crystal, system, functional, remark, result
clean Si(100)-p(2×2) with buckled dimers, "band of the antisymmetric deformation of CH3 bonded to N (4 modes per cell) at the reacting site after the step SiMe3(NMe2) → SiMe3* + NMe2*, 1.2 nm² cell", rev-vdW-DF2, not checked against measurements; the product may have lower forms, infrared intensity per cell for polarization perpendicular to the surface 2.6 km/mol
AlN(10-10) surface with each top-layer Al capped by one NH2 and each top-layer N by one H, "band of the antisymmetric C-H stretch of CH3 bonded to N (the lower in wavenumber of 2 such; one mode per cell) at the reacting site after the step N-H* + Hf(NEtMe)4 → N-Hf(NEtMe)3* + HNEtMe, 0.9 nm² cell", rev-vdW-DF2, not checked against measurements; the product may have lower forms, infrared intensity per cell for polarization perpendicular to the surface 32 km/mol
(101) facet of SiO2 (α-cristobalite) terminated by NH2 at an areal density of 4.9 nm⁻², "band of the Si-N stretch of NH bonded to Hf and Si (mixed with the motion of the slab's own bonds; bend of NH bonded to Hf and Si; one mode per cell) at the reacting site after the step N-H* + Hf(NEtMe)4 → N-Hf(NEtMe)3* + HNEtMe, 1.6 nm² cell", r2SCAN+rVV10, not checked against measurements; one of several forms of this termination; the product may have lower forms, infrared intensity per cell for polarization perpendicular to the surface 160 km/mol
OH-terminated monoclinic HfO2(001) (7.6 bridging OH nm⁻²), "band of the antisymmetric Hf-O stretch of O bonded to three Hf (mixed with the skeletal bend at Hf bonded to seven O; the 3rd highest in wavenumber of 3 such; one mode per cell) at the reacting site after the step O-H* + HfCl4 → O-HfCl3* + HCl, 1.1 nm² cell", PBEsol, "not checked against measurements; the product may have lower forms; less sure, as it couples to atoms that were held; rough, from few k-points", IR band intensity per simulation cell (sum over both field directions parallel to the surface) 9.2 km/mol
GaN(10-10) surface with each top-layer Ga capped by one OH and each top-layer N by one H, "band of the antisymmetric Ga-N stretch of NH bonded to three Ga (mixed with the skeletal bend at NH bonded to three Ga; skeletal bend at Ga bonded to three N and O; 11 modes per cell), 1.0 nm² cell", rev-vdW-DF2, "not checked against measurements; less sure, as it couples to atoms that were held", infrared intensity per cell for polarization perpendicular to the surface 1.9 km/mol
(0001) surface of β-Si3N4 bearing 6.0 NH2 and 6.0 NH per square nanometer, "band of the antisymmetric N-H stretch of weakly hydrogen-bonded NH2 bonded to Hf and Si (one mode per cell) at the reacting site after the step N-H* + Hf(OMe)4 → N-Hf(OMe)3* + MeOH, 1.5 nm² cell", PBEsol, not checked against measurements; the product may have lower forms, infrared intensity per cell for polarization perpendicular to the surface 3.9 km/mol
otherwise H-terminated Ge(110), "band of the Ge-H stretch of GeH bonded to three Ge (2 modes per cell) at the reacting site before the step GeH3* → GeH* + H2(g) (at two bonded surface atoms (Ge-GeH3 and Ge-H)), 1.4 nm² cell", PBEsol, not checked against measurements, infrared intensity per cell for polarization perpendicular to the surface 19 km/mol
hydroxylated α-Al2O3(0001) surface with 15.3 bridging OH groups per nm², "band of the bend of OH bonded to two Al (the 2nd highest in wavenumber of 3 such; 2 modes per cell) at the reacting site after the step O-H* + SiMe3(NMe2) → O-SiMe3* + HNMe2, 1.4 nm² cell", PBEsol, "not checked against measurements; the product may have lower forms; less sure, as it couples to atoms that were held", infrared intensity per cell for polarization perpendicular to the surface 9.6 km/mol